formula  symmetry  method  result
Ga6Mn2P  P3m1, trigonal  DFT-r2SCAN  density 5.62 g/cm³; energy above competing phases 163 meV/atom; cohesive energy 3.07 eV/atom; states at Fermi level 0.29 per eV per atom
AlSc4FeCu2O10  P-6m2, hexagonal  r²SCAN+U  density 4.32 g/cm³; energy above competing phases 31 meV/atom